DFT results

When LiBaIrF6 (P312, No. 149) is calculated with r2SCAN, the E above hull is 72 meV/atom, the cohesive energy E_c is 4.58 eV atom⁻¹, the crystal density is 5.37 g/cm^3 and the E_form (SOC) is -2.814 eV atom⁻¹.
We ran r²SCAN+rVV10 on Rb3SrCd2Br9 (P-3m1, No. 164) and found that its E above hull is 68 meV/atom, its cohesive energy E_c is 3.03 eV atom⁻¹ and its crystal density is 4.05 g/cm^3.
When RbSrBiBr6 (P-31c, No. 163) is calculated with r²SCAN+rVV10, the E above hull is 38 meV/atom, the cohesive energy E_c is 3.18 eV atom⁻¹, the crystal density is 4.01 g/cm^3 and the E_form (SOC) is -1.557 eV atom⁻¹.
We ran r²SCAN+U+rVV10 on RbNaFeCl4 (P21, No. 4) and found that its E above hull is 63 meV/atom and its crystal density is 2.70 g/cm^3.